Computed values

wurtzite aluminium nitride (P63mc), Ir at the Al position, charge -2, spin 1, about C3v symmetry, nucleus: Al with 4 N at 1.87 to 1.90 Å, 5.16 Å from the atom with the most spin, mean of 6 alike
functional: HSE06
aluminum-27 nuclear quadrupole coupling eQV_zz/h: 2.23 MHz
electric field gradient asymmetry parameter: 0.74
Voronoi atomic spin population ρ: 0.001 electrons
integrated p spin density inside the atomic PAW sphere: 0.001 electrons

α-Al2O3 (R-3c), C on O's site next to C on O's site, charge -1, spin 1/2, about C1 symmetry, nucleus: Al with 5 O at 1.85 to 2.05 Å and 1 C at 1.94 Å, 1.94 Å from the atom with the most spin
functional: r2SCAN on HSE06 geometries
aluminum-27 nuclear quadrupole coupling eQV_zz/h: -13.8 MHz
Voronoi atomic spin population ρ: 0.005 electrons